DFT results

According to DFT-r2SCAN, RbTlIrF6 (No. 163) has a separation of the two highest valence bands in the VBM spin channel of 0.05 eV.
At the r2SCAN+rVV10 level, SnBrCl (No. 62) shows a mean Sn Bader volume of 23.1 Å^3, a mean Br Bader volume of 35.1 Å^3 and a mean Cl Bader volume of 27.0 Å^3.
According to DFT-r2SCAN, Cs2U3HfO12 (No. 166) has a principal EFG component Vzz at the Cs site of 0.45 ×10²¹ V/m², an asymmetry parameter of the electric field gradient at Cs of 0.00, an unsigned quadrupole coupling constant (QCC) of Cs of 0.038 MHz, a highest NQR transition frequency for Cs of 0.008 MHz, a principal EFG component Vzz at the U site of 10.3 ×10²¹ V/m² and an asymmetry parameter of the electric field gradient at U of 0.96.
At the DFT-HSE06 level, AuIr(SO4)2 (No. 12) shows a computed band gap of 3.2 eV.
At the DFT-HSE06 level, YCu3O2(SeO3)2Cl (Pmmn) shows a computed minimum direct band gap of 3.52 eV.
According to r2SCAN+U, CsPu(SO4)2 (R-3) has a volume of 17 Å³/atom.
At the DFT-HSE06 level, Ba2CdIrO6 (Fm-3m) shows a computed band gap of 2.0 eV.
According to r2SCAN+rVV10, Sr2CaPd4Bi3 (No. 115) has a principal EFG component Vzz at the Sr site of 1.79 ×10²¹ V/m², an asymmetry parameter of the electric field gradient at Sr of 0.04, an unsigned quadrupole coupling constant (QCC) of Sr of 13.2 MHz, a highest NQR transition frequency for Sr of 2.20 MHz, a principal EFG component Vzz at the Ca site of 2.99 ×10²¹ V/m² and an asymmetry parameter of the electric field gradient at Ca of 0.00.
According to DFT-HSE06, Mg2(Se2O5)(SeO3) (P-1) has a computed minimum direct band gap of 5.23 eV and a computed Eg^SOC of 5.23 eV.
According to r2SCAN shifted to the HSE06 gap, NaNd3GeS7 (No. 173) (remark: 4f levels left out) has a direct absorption onset at α = 1 μm⁻¹ of 3.37 eV, a computed energy difference ΔE (absorption onset minus band gap) of 0.45 eV, a direct absorption onset at α = 10 μm⁻¹ of 3.60 eV, an optical absorption coefficient for vertical transitions at a wavelength of 589 nm of 0.00 per μm and an ideal PCE at 0.5 μm absorber thickness (direct transitions only) of 2.2 %.
According to r2SCAN+rVV10, K6GaAs3 (No. 11) has a formation energy from the elements of -0.6 eV per atom.
At the r2SCAN+U level, YFe3(BO3)4 (No. 152) shows a band gap pressure coefficient of 13.3 meV/GPa, a computed change in band gap per unit volumetric strain of -2.11 eV, a computed direct band gap deformation potential ∂Eg,dir/∂ln V of -2.11 eV, a logarithmic volume derivative of the magnetic moment of 0.03 and a bulk modulus B of 158 GPa.
According to r2SCAN+U, Ba4FePu3O12 (No. 2) has a size of the spin moment per iron atom with spin-orbit interaction included of 4.01 μB and a total spin magnetization with SOC of 7.84 μB per formula unit.
At the DFT-r2SCAN level, CaAlB3O7 (No. 67) shows a dNN(B–O) of 1.39 Å, a dNN(Al–O) of 1.82 Å and a dNN(Ca–O) of 2.45 Å.
According to r2SCAN+U+rVV10, CsBiFeCl6 (No. 5) has a mean Cs Bader volume of 39.1 Å^3, a mean Bi Bader volume of 20.4 Å^3, a mean Fe Bader volume of 11.0 Å^3 and a mean Cl Bader volume of 33.2 Å^3.
According to DFT-r2SCAN, Ru2AuZn9 (No. 123) has a plasma energy of 4.57 eV, a root-mean-square Fermi velocity of 5.76 ×10⁵ m/s, a ρλ of 14.7 ×10⁻¹⁶ Ω m², a minimum plasma frequency of 3.68 eV, a maximum plasma frequency of 4.96 eV and a ρ0λ along the best axis of 12.7 ×10⁻¹⁶ Ω m².
At the r2SCAN+rVV10 level, SrGeF4 (No. 129) shows an electron mass m* in the basal (ab) plane of 0.54 m0 and an effective electron mass in the c direction of 27 m0.
According to r2SCAN+U, Sr2NbVO6 (No. 12) has a number of electrons in occupied 4d states per Nb atom of 2.6, an occupied Nb 4d band centre relative to the VBM of -5.47 eV, a number of electrons in occupied 3d states per V atom of 3.1, an occupied V 3d band centre relative to the VBM of -2.52 eV, a number of electrons in occupied 2p states per O atom of 5.1 and an occupied O 2p band centre relative to the VBM of -4.01 eV.
At the DFT-r2SCAN level, Sc3Ni3Ga (No. 63) shows an imaginary part of the interband dielectric function at 3 eV of 12 and an imaginary part of the interband dielectric function at 5 eV of 7.1.
According to DFT-r2SCAN, V2MoMn3 (No. 123) has a reflectance at a wavelength of 450 nm of 48 %, a reflectance at a wavelength of 550 nm of 48 %, a reflectance at a wavelength of 633 nm of 49 % and a reflectance at a wavelength of 650 nm of 50 %.
According to r2SCAN shifted to the HSE06 gap, YTiNbO6 (No. 14) has a direct absorption onset at α = 1 μm⁻¹ of 5.16 eV, a computed energy difference ΔE (absorption onset minus band gap) of 0.21 eV, a direct absorption onset at α = 10 μm⁻¹ of 5.35 eV, an optical absorption coefficient for vertical transitions at a wavelength of 589 nm of 0.00 per μm and an ideal PCE at 0.5 μm absorber thickness (direct transitions only) of 0.0 %.
At the r2SCAN+U level, Ag2CrO2(PO4) (No. 12) shows a principal EFG component Vzz at the P site of 1.06 ×10²¹ V/m² and an asymmetry parameter of the electric field gradient at P of 0.49.
According to DFT-r2SCAN, CrNi14Si (P4/mmm) has a site-projected magnetic moment of Cr of -2.58 μB.
At the DFT-r2SCAN level, Y2Sc3Si4 (No. 14) shows a density of states at the Fermi energy of 0.76 per eV per atom.